Calculated properties

| crystal | space group | case | method | remark | average in-plane stress (tensile positive) [GPa] |
|---|---|---|---|---|---|
| TaNbO5 | Pm | under biaxial strain of +3% in the (001) plane, other dimensions fixed | PBEsol | - | 14.71 |
| TaTe4 | P4/mcc | -2.4% equibiaxial strain in (001) | PBE | - | -2.460 |
| 14H-SiC | P3m1 | +1.5% biaxial strain in the (10-10) plane | r2SCAN | - | 8.210 |
| Au2Cu | P-3m1 | +1.5% biaxial strain in the (0001) plane | PBE | doubtful | 2.484 |
| La2YLuO6 | P21/c | +3% biaxial strain in the (001) plane, other dimensions held | PBE | - | 8.684 |
| SnWO5 | Pm | under biaxial strain of +1.5% in the (001) plane, other dimensions fixed | PBEsol | - | 5.969 |
| Au2In6Sn | P-3m1 | +1.2% equibiaxial strain in (0001) | r2SCAN | - | 1.230 |
| orthorhombic Tl2Ba2CuO6 | Cmce | -0.8% equibiaxial strain in (001) | PBE | doubtful | -1.052 |